Computed values

- InGa2AlAs4 [I-42m], Sb substituting for As, 1 in 16: SCAN0 computed widest gap near the Fermi level 1.911 eV, computed gap between filled and empty levels 1.911 eV
- Cu2AgNi3O6 [C2/m]: PBEsol (remark: doubtful: it relaxed to a cell whose proportions differ from the given one's by over 8%) net magnetic moment 0.23 μB/atom
- rhombohedral Ga2B5N6P [R3m], C substituting for N (site 1 of 6), 4.17% C: HSE06 density of states within about 0.4 eV of the Fermi level 0.016 states/eV per atom
- monoclinic La4YLuO9 [Cm], neutral vacancy on the O sublattice (next to 2 La and 2 Lu), 30-atom cell, from the pure elements: PBEsol formation energy 6.52 eV
- monoclinic rubidium molybdate (Rb2MoO4) [C2/m]: HSE06@PBE computed widest gap near the Fermi level 6.223 eV, computed gap between filled and empty levels 6.223 eV
- orthorhombic iron dinitride (FeN2) [Pnnm]: r²SCAN (remark: doubtful: it relaxed to a cell whose proportions differ from the given one's by over 8%) net magnetic moment 0.59 μB/atom
- tetragonal Zr5RuCo4 [P4/mmm], (101) surface plane, 9.3 Å film: MACE-MPA-0 (machine-learned potential) surface energy 2.01 J/m2
- tetragonal RhPd8 [I4/mmm], (110) surface plane, 17.4 Å film: r²SCAN surface energy 1.72 J/m2
- Ti6Ga2C [Fm-3m], (111) surface, 4.7 Å film: PBEsol net magnetic moment 0.68 μB/atom
- TiIrAu, (100) film, about 13 Å thick (on the ordered crystal's own axes): HSE06 density of states within about 0.2 eV of the Fermi level 0.519 states/eV per atom
- tetragonal CoGa2 [I4/mmm]: HSE06 density of states within about 0.2 eV of the Fermi level 0.409 states/eV per atom
- Zr3AlC2 MAX phase, Mg substituting for Al, 1 in 6: r²SCAN lattice constant a 3.338 Å, lattice constant c 20.10 Å, mean distance from the doped site to its 12 nearest neighbours 3.245 Å, change in volume per atom 1.021 %